DFT results

When SnGeSi2O8 [Pm] is calculated with DFT-PBEsol, the lowest zone-centre optic mode frequency (negative when imaginary) is 149.3 cm^-1.
When Nb2CN [R-3m] (+1.6% uniaxial strain along [0001], other dimensions held) is calculated with DFT-PBE, the mean nearest-neighbor separation is 2.216 Å, the minimum first-shell distance around Nb is 2.186 Å and the maximum distance from Nb to its first-shell neighbors is 2.307 Å.
When MnFeNi2 [Pmm2] (-3.6% uniaxial strain along [100], other dimensions held) is calculated with MACE-MPA-0 (machine-learned potential), the E_strain is 12.71 meV per atom and the stress along the uniaxial loading direction (positive for tension) is -10.08 GPa.
When GeSi6C6Sn [R3m] (+1% uniaxial strain along [11-20]) is calculated with DFT-PBE, the unit-cell parameter a is 3.228 Å, the unit cell dimension c is 57.93 Å, the crystallographic density Dx is 4.091 g/cc, the mean nearest-neighbor separation is 1.944 Å, the minimum first-shell distance around Si is 1.845 Å and the maximum distance from Si to its first-shell neighbors is 1.969 Å.
We ran EAM (force field) on the Pt-Cu-Al compound PtCu2Al3 [Fmm2] and found that its bulk modulus B is 84 GPa.
When GeSc2Te4 [I-4m2] is calculated with MACE-MPA-0 (machine-learned potential), the lowest zone-centre optic mode frequency (negative when imaginary) is -42.93 cm^-1.
When MgCuZnO3 (magnesium copper zinc oxide) [P3m1] (on the lattice of MgCdZnO3) is calculated with MACE-MPA-0 (machine-learned potential), the Hill shear modulus is 37.96 GPa, the E_VRH is 95.65 GPa, the elastic constant C11 is 138.1 GPa, the elastic constant C12 is 47.52 GPa, the elastic constant C13 is 25.62 GPa and the elastic constant C33 is 127.0 GPa.
We ran DFT (LDA) on GaInPSb [Pmm2] (-2.4% biaxial strain in the (001) plane) (remark: without LO-TO splitting) and found that its highest phonon wavenumber at q = 0 (without LO–TO splitting) is 324 cm^-1.
We ran PBE0 on Cs2CuAlCl6 [P-3m1] and found that its calculated bandgap energy is 4.9 eV.
We ran DFT-PBE on GdCuSb2 (gadolinium copper antimonide) [P4/nmm] and found that its electronic DOS in a window of about ±0.2 eV centered on the Fermi energy is 0.371 states/eV per atom, its DOS spin polarization near EF is -15.00 % and its maximum local spin moment is 6.743 μ_B.
When TiGeN2O [Cc] is calculated with DFT-PBE (remark: doubtful), the effective mass of electrons is 2.06 m0.
When Zr2VC (zirconium vanadium carbide) [P6_3/mmc] is calculated with PET-OMat-S (machine-learned potential), the elastic constant C44 is 35.47 GPa, the Poisson's ratio (Voigt–Reuss–Hill average) is 0.331, the longitudinal wave speed cL in a polycrystal is 5.347 km s⁻¹, the polycrystalline transverse sound velocity is 2.685 km s⁻¹ and the Debye temperature from elastic wave velocities is 353.7 K.
When tungsten trioxide [Pm-3m] is calculated with DFT-PBE, the lowest zone-centre optic mode frequency (negative when imaginary) is -279.4 cm^-1.
We ran SevenNet-0 (machine-learned potential) on AgAuSe [Cmcm] and found that its Hill shear modulus is 9.71 GPa, its E_VRH is 26.62 GPa, its Poisson's ratio (Voigt–Reuss–Hill average) is 0.370, its longitudinal wave speed cL in a polycrystal is 2.296 km s⁻¹, its polycrystalline transverse sound velocity is 1.042 km s⁻¹ and its Debye temperature from elastic wave velocities is 121.7 K.
We ran DFT-PBEsol on the Mn-Pd-Ni compound MnPdNi6 [P4/mmm] and found that its heat of formation is 0.0 eV per atom.
When TaNbSi2 (tantalum niobium silicide) [Immm] is calculated with DFT-PBEsol, the cell volume per atom is 15 Å^3/atom.
We ran DFT-PBE on BST50 [Cm] (-1.5% biaxial strain in the (001) plane) and found that its cell volume per atom is 13 Å^3/atom.
We ran PBE+D3(BJ) on CuBiH4 (copper bismuth hydride) [Cmmm] (at 2 GPa) and found that its maximum distance from H to its first-shell neighbors is 2.129 Å and its change in cell volume is -3.571 %.
When In2AlN3 (indium aluminum nitride) [P-3m1] (at 8 GPa) is calculated with DFT-r2SCAN, the unit-cell parameter a is 3.113 Å, the unit cell dimension c is 7.719 Å, the crystallographic density Dx is 7.656 g/cc and the mean nearest-neighbor separation is 2.178 Å.
We ran SevenNet-0 (machine-learned potential) on Mg3GaN (magnesium gallium nitride) [Pm-3m] (remark: without LO-TO splitting) and found that its highest phonon wavenumber at q = 0 (without LO–TO splitting) is 281 cm^-1.
When Zr3SnO8 [I-42m] is calculated with DFT-PBE, the crystallographic density Dx is 6.163 g/cc, the mean nearest-neighbor separation is 2.053 Å, the unit-cell parameter a is 5.131 Å, the unit cell dimension c is 10.65 Å and the mean bond length between the Sn site and its 4 nearest neighbours is 2.001 Å.
We ran DFT-PBEsol on the Mn-Fe-Pt compound MnFe6Pt [P4/mmm] (remark: doubtful) and found that its heat of formation is 0.0 eV per atom.
We ran DFT (LDA) on Cr2Nb2C3 (chromium niobium carbide) [I4/mmm] and found that its net magnetization is 0.1 μB per atom.
We ran DFT-HSE06 on AlGaBN3 [P3m1] (at 10 GPa) and found that its calculated bandgap energy is 4.1 eV.